Simulation summary

Formula; Symmetry; Functional; Direct absorption onset at α = 1 μm⁻¹ [eV]; Theoretical absorption onset relative to the band gap [eV]; Direct absorption onset at α = 10 μm⁻¹ [eV]; α_dir(589 nm) [per μm]; Maximum theoretical PV efficiency for a 0.5-micrometer-thick absorber (direct absorption only) [%]
Th2H2SeS2; R-3m; r2SCAN+rVV10 shifted to the HSE06 gap; 3.60; 0.08; 3.92; 0.00; 0.9